First-principles data

When titanite-type CaGe2O5 [C2/c] is calculated with DFT (PBEsol) (remark: without LO-TO splitting), the highest Γ-point phonon frequency is 841 cm-1.